First-principles data

DFT (r2SCAN) predicts that YTiAs (P4/nmm) has a mean atoms-in-molecules (AIM) charge on Y of 1.42 e, a mean atoms-in-molecules (AIM) charge on Ti of 0.69 e and a mean atoms-in-molecules (AIM) charge on As of -2.10 e. DFT (r2SCAN) predicts that CaMg2Pd2 (I4/mmm, No. 139) has an optical absorption per unit volume of a small spherical particle in water between 400 and 700 nm of 29 μm²/μm³ and an optical absorption per unit volume of a small spherical particle in water between 700 and 1350 nm of 4.3 μm²/μm³. DFT (r2SCAN) predicts that AgBiOS (P4/nmm, No. 129) has an effective hole mass parallel to the ab plane of 0.52 m₀ and a hole effective mass along [001] of 1.2 m₀. DFT (r2SCAN) gives Na3U2VSe6 (C2/m) a total magnetic moment per atom of 0.7 μB per atom. DFT (r2SCAN) predicts that La2Sb2O7 (P1, No. 1) has a me* (DOS) of 0.72 m₀, an effective density of states in the conduction band at 300 K of 1.5e+19 cm⁻³, an energy separation between the two lowest conduction bands of 1.24 eV, an effective mass of holes of 2.4 m₀, an effective hole mass for density of states calculations of 3.4 m₀ and a hole effective density of states (Nv) at 300 K of 1.6e+20 cm⁻³. DFT (r2SCAN) gives LaCoGa2 (Cmcm, No. 63) a real part of the dielectric function at 633 nm of 1.6 and an imaginary part of the dielectric function at 633 nm of 20. DFT (r2SCAN) gives NaPdNp2Se4 (Cmcm, No. 63) a ħω_p of 1.54 eV, a square root of the mean-square Fermi velocity of 2.30 ×10⁵ m/s, a resistivity–mean free path product (ρλ) of 52.7 ×10⁻¹⁶ Ω m², an ωp,min of 0.59 eV, a Drude plasma energy (maximum over directions) of 2.39 eV and a ρ0λ along the best axis of 23.2 ×10⁻¹⁶ Ω m². DFT (r2SCAN) gives LaCoSi3 (Cmmm, No. 65) an average atomic basin volume of lanthanum from Bader analysis of 20.2 Å^3, an average atomic basin volume of cobalt from Bader analysis of 14.8 Å^3 and an average atomic basin volume of silicon from Bader analysis of 18.2 Å^3. DFT (r2SCAN) predicts that Hf8AgZn3 (P4/mmm) has a cell volume per atom of 20 Å^3/atom. DFT (r2SCAN) predicts that CaCuN (P4/mmm, No. 123) has a ρλ along the worst axis of 126 ×10⁻¹⁶ Ω m². r²SCAN+U predicts that Fe5O7 (Cm) has an onset of opposite-spin states below the top of the valence band of 0.91 eV and a width of the fully spin-polarized energy window above the CBM of 0.06 eV. DFT (r2SCAN) gives Ba3CrN3 (P6_3/m, No. 176) an orbital-resolved DOS at EF for Ba 5d (eV⁻¹ per Ba atom) of 0.18, an orbital-resolved DOS at EF for Cr 3d (eV⁻¹ per Cr atom) of 0.065 and an orbital-resolved DOS at EF for N 2p (eV⁻¹ per N atom) of 0.010. DFT (r2SCAN) predicts that YPuO4 (P4/mmm, No. 123) has an effective hole mass parallel to the ab plane of 3.9 m₀ and a hole effective mass along [001] of 2.2 m₀. DFT (r2SCAN) predicts that LuB2C (Pbam) has an unscreened Drude plasma energy of 4.15 eV, an unscreened plasma energy (minimum over polarisation directions) of 3.39 eV, a position of the lowest plasmon resonance of 18.96 eV, a LSPR quality factor −ε′/ε″ (λ = 633 nm) of 0.03, a solar absorptance of an opaque sample of 52 % and a luminous transmittance T_lum for a 10 nm thin film of 50 %. DFT (r2SCAN) gives Na2CeTiSe4 (P2/m, No. 10) a me* (DOS) of 2.4 m₀, an effective density of states in the conduction band at 300 K of 9.5e+19 cm⁻³, a CB1–CB2 separation within the CBM spin channel of 0.00 eV, an effective hole mass for density of states calculations of 26 m₀, a hole effective density of states (Nv) at 300 K of 3.3e+21 cm⁻³ and an energy separation to the next valence band of the same spin of 0.00 eV. DFT (r2SCAN) predicts that Sr2Pd3Ge4Si (P-4m2, No. 115) has an unscreened Drude plasma energy of 4.34 eV, an unscreened plasma energy (minimum over polarisation directions) of 2.33 eV, a position of the lowest plasmon resonance of 13.27 eV, a LSPR quality factor −ε′/ε″ (λ = 633 nm) of 0.50, a solar absorptance of an opaque sample of 38 % and a luminous transmittance T_lum for a 10 nm thin film of 36 %. hybrid DFT (HSE06) gives Ba2LuTaO6 (Fm-3m) a calculated band gap Eg of 5.0 eV. DFT (r2SCAN) predicts that ZrTiGa2 (Pmmm, No. 47) has a ρλ along the worst axis of 20.3 ×10⁻¹⁶ Ω m². r²SCAN+U gives SmMn2O5 mullite a ΔHf of -2.7 eV per atom. DFT (r2SCAN) gives NaBeAs (P63/mmc) a Be NQCC (absolute value) of 1.20 MHz, a highest ν_NQR(Be) of 0.598 MHz, an electric field gradient (EFG) Vzz at arsenic nuclei of 6.28 ×10²¹ V/m², an arsenic electric field gradient (EFG) asymmetry parameter of 0.00, an As NQCC (absolute value) of 47.2 MHz and a highest ν_NQR(As) of 23.6 MHz. DFT (r2SCAN) predicts that Nb2FeNiSn2 (I-42d, No. 122) has a closest Nb–Fe contact distance of 2.54 Å and a closest Ni–Sn contact distance of 2.56 Å. r²SCAN+U predicts that LiNpBr6 (R-3, No. 148) has a total magnetic moment per atom of 0.0 μB per atom. DFT (r2SCAN) predicts that Gd2MnN3 (Immm, No. 71) has an energy separation to the next valence band of the same spin of 0.13 eV. r²SCAN+rVV10 gives As3Se4 (C2/m) a real part of the dielectric function at 633 nm of 6.5 and an imaginary part of the dielectric function at 633 nm of 34. r²SCAN + SOC gives pyrite-type zinc diselenide a spin splitting of the valence band of 0.00 meV, a spin-splitting coefficient αVB of 0.00 eV Å, a spin-splitting energy ΔE (CB) of 0.00 meV and a SOC-induced spin-splitting parameter α (conduction band) of 0.00 eV Å. r²SCAN+rVV10 predicts that La8Bi3SbTe4 (R-3m) has an optical absorption per unit volume of a small spherical particle in water between 400 and 700 nm of 11 μm²/μm³ and an optical absorption per unit volume of a small spherical particle in water between 700 and 1350 nm of 13 μm²/μm³. DFT (r2SCAN) gives the 119Sn Mössbauer parameters of kesterite-type CZTSe an isomer shift at Sn nuclei (CaSnO3 or SnO2 standard) of 1.92 mm/s, a nuclear quadrupole splitting of Sn of 0.04 mm/s, an electric field gradient (EFG) Vzz at tin nuclei of -0.52 ×10²¹ V/m² and a tin electric field gradient (EFG) asymmetry parameter of 0.00. r²SCAN + SOC gives C12H28BrN (I-4, No. 82) a valence-band spin-orbit splitting ΔSO of 0.42 eV, a spin splitting of the valence band of 49 meV and a spin-splitting energy ΔE (CB) of 0.00 meV. r²SCAN+rVV10 predicts that Ba2AuSnSe5 (Cmc2_1, No. 36) has a cell volume per atom of 28 Å^3/atom. r²SCAN+rVV10 gives C13H15ClINO2 (P-1, No. 2) a calculated direct gap Eg^dir of 1.91 eV and a calculated band gap with SOC of 1.76 eV. r²SCAN+rVV10 gives InHf4Te8 (R-3m, No. 166) a ΔHf of -0.9 eV per atom. r²SCAN+rVV10 predicts that CaPb3S4 (Cmmm, No. 65) has an E_above_hull of 15 meV per atom, an E_coh per atom of 4.09 eV per atom, a crystal density of 6.43 g cm⁻³ and a spin-orbit-corrected formation energy per atom of -1.017 eV per atom.